First-principles data

According to DFT-r2SCAN, Bi2Ti2O7 (Fd-3m) has a bulk modulus of 190 GPa. At the DFT-r2SCAN level, Mo5As4 (I4/m) shows a bulk modulus of 162 GPa. According to DFT-r2SCAN, Li4Ta3NbO12 (R3) has a bulk modulus of 129 GPa. At the DFT-r2SCAN level, Nb4B3C2 (Cmcm) shows a bulk modulus of 295 GPa. According to DFT-r2SCAN, Ti3N2 (R-3c) has a bulk modulus of 241 GPa. At the DFT-r2SCAN level, ZrNbGa6 (P4/mmm) shows a bulk modulus of 122 GPa. According to DFT-r2SCAN, V3GaC (Cmcm) has a bulk modulus of 195 GPa. According to DFT-r2SCAN, eta2-CuAl has a bulk modulus of 127 GPa.